Calculated properties

r2SCAN+rVV10 predicts that LiCl (P63mc) has an energy of formation of -2.10 eV/atom. In the lab, LiCl (cubic, Fm-3m) shows a formation enthalpy of -408 kJ/mol.
r2SCAN meta-GGA predicts that YPd$_{4}$Si$_{2}$ (yttrium palladium silicide) (#136) has an energy of formation of -0.86 eV/atom.
r2SCAN meta-GGA gives Sr$_{3}$WO$_{6}$ (strontium tungsten oxide) (#148) an energy of formation of -2.98 eV/atom.
r2SCAN meta-GGA gives BeAl2O4 (Pnma) an energy of formation of -3.23 eV/atom. As measured, it has a formation enthalpy of -549.8 kcal/mol, or -3.406 eV/atom (chrysoberyl).